DFT results

Q: What does r2SCAN+U give for SrUCl6 (R-3)?
A: The site-resolved magnetic moment (U) is 1.89 Bohr magnetons.

Task: estimate the r²SCAN result for Rb6RuF12 (R-3).
Answer: site-resolved magnetic moment (Ru) 1.63 Bohr magnetons

Q: What does r2SCAN+rVV10 give for VMo3Se8 (P-6m2)?
A: The site-resolved magnetic moment (V) is 1.03 Bohr magnetons.

Q: What does r2SCAN+U give for LiMnPuO6 (P-31c)?
A: The site-resolved magnetic moment (Mn) is 2.55 Bohr magnetons, the site-resolved magnetic moment (Pu) is 1.40 Bohr magnetons and the site-resolved magnetic moment (O) is -0.09 Bohr magnetons.

Task: estimate the r²SCAN result for TiNi2Rh (P4/mmm).
Answer: site-resolved magnetic moment (Ti) -0.16 Bohr magnetons, site-resolved magnetic moment (Ni) 0.42 Bohr magnetons and site-resolved magnetic moment (Rh) 0.19 Bohr magnetons

Q: What does r2SCAN+rVV10 give for Cs2TlRuCl6 (Fm-3m)?
A: The site-resolved magnetic moment (Ru) is 0.75 Bohr magnetons.

Q: What does r2SCAN+rVV10 give for Na3Pu3SbSe8 (R-3m)?
A: The site-resolved magnetic moment (Pu) is 4.64 Bohr magnetons.

Q: What does r²SCAN give for RbEuZrF7 (Cmcm)?
A: The site-resolved magnetic moment (Eu) is 6.69 Bohr magnetons.

Task: estimate the r2SCAN+U+rVV10 result for NaV3Cl8 (R-3m).
Answer: site-resolved magnetic moment (V) 2.28 Bohr magnetons

Q: What does r²SCAN give for FePdPt2 (P4/mmm)?
A: The site-resolved magnetic moment (Fe) is 3.36 Bohr magnetons, the site-resolved magnetic moment (Pd) is 0.19 Bohr magnetons and the site-resolved magnetic moment (Pt) is 0.35 Bohr magnetons.

Task: estimate the r²SCAN result for Li3MnPdO6 (C2).
Answer: site-resolved magnetic moment (Mn) 2.36 Bohr magnetons and site-resolved magnetic moment (Pd) -0.17 Bohr magnetons

Task: estimate the r²SCAN result for FeCo5 (Cmmm).
Answer: site-resolved magnetic moment (Fe) 3.00 Bohr magnetons

Q: What does r²SCAN give for Nb6CoGa (Pm-3)?
A: The site-resolved magnetic moment (Nb) is 0.00 Bohr magnetons.

Q: What does r²SCAN give for Li3MnPu2S6 (C2/m)?
A: The site-resolved magnetic moment (Mn) is -4.39 Bohr magnetons and the site-resolved magnetic moment (Pu) is 4.33 Bohr magnetons.

Q: What does r2SCAN+U give for LiCu2BP2O8(OH)2 (C2/c)?
A: The site-resolved magnetic moment (Cu) is 0.75 Bohr magnetons.

Task: estimate the r2SCAN+rVV10 result for KCu6Cl12 (R-3).
Answer: site-resolved magnetic moment (Cu) 0.51 Bohr magnetons

Task: estimate the r²SCAN result for BaCuCr2O8 (P-1).
Answer: site-resolved magnetic moment (Cu) 0.67 Bohr magnetons

Task: estimate the r2SCAN+rVV10 result for K2Ce2CrSe6 (C2/m).
Answer: site-resolved magnetic moment (Ce) 0.61 Bohr magnetons and site-resolved magnetic moment (Cr) 2.96 Bohr magnetons

Task: estimate the r²SCAN result for NaCuMnSe3 (P2_1/m).
Answer: site-resolved magnetic moment (Cu) -0.07 Bohr magnetons and site-resolved magnetic moment (Mn) 3.60 Bohr magnetons

Task: estimate the r²SCAN result for WNi2Rh6 (C2/m).
Answer: site-resolved magnetic moment (W) -0.07 Bohr magnetons and site-resolved magnetic moment (Ni) 0.41 Bohr magnetons

Task: estimate the r²SCAN result for Ti2NiAl3 (P6_3/mmc).
Answer: site-resolved magnetic moment (Ti) 0.91 Bohr magnetons and site-resolved magnetic moment (Ni) 0.25 Bohr magnetons

Q: What does r²SCAN give for MoFe4Ni (F-43m)?
A: The site-resolved magnetic moment (Mo) is -1.27 Bohr magnetons, the site-resolved magnetic moment (Fe) is 2.31 Bohr magnetons and the site-resolved magnetic moment (Ni) is 0.48 Bohr magnetons.

Task: estimate the r2SCAN+U result for SrCmVO4 (Aem2).
Answer: Cm magnetic moment 6.30 Bohr magnetons and site-resolved magnetic moment (V) -1.46 Bohr magnetons

Task: estimate the r²SCAN result for Ca8NiZn2 (C2/m).
Answer: site-resolved magnetic moment (Ni) 0.11 Bohr magnetons and site-resolved magnetic moment (Zn) 0.04 Bohr magnetons

Q: What does r²SCAN give for Hf5Co4Cu (P4/mmm)?
A: The site-resolved magnetic moment (Cu) is -0.08 Bohr magnetons.

Q: What does r2SCAN+rVV10 give for C22H32N2NiO10 (P1)?
A: The site-resolved magnetic moment (Ni) is 1.63 Bohr magnetons.

Task: estimate the r²SCAN result for FePtCu (Imm2).
Answer: site-resolved magnetic moment (Fe) 3.26 Bohr magnetons, site-resolved magnetic moment (Pt) 0.32 Bohr magnetons and site-resolved magnetic moment (Cu) 0.07 Bohr magnetons

Task: estimate the r2SCAN+rVV10 result for MgPuCl6 (C2/m).
Answer: site-resolved magnetic moment (Pu) 3.85 Bohr magnetons

Task: estimate the r²SCAN result for Na2NpO2Cl4 (C2/m).
Answer: site-resolved magnetic moment (Np) 0.80 Bohr magnetons and site-resolved magnetic moment (O) -0.04 Bohr magnetons

Task: estimate the r²SCAN result for TiNi9Ga2 (P4/mmm).
Answer: site-resolved magnetic moment (Ti) -0.10 Bohr magnetons

Q: What does r2SCAN+rVV10 give for RbVTe2 (C2/c)?
A: The site-resolved magnetic moment (V) is 1.99 Bohr magnetons and the site-resolved magnetic moment (Te) is -0.10 Bohr magnetons.

Task: estimate the r²SCAN result for Hf4Fe2In5 (P2/m).
Answer: site-resolved magnetic moment (Fe) 1.49 Bohr magnetons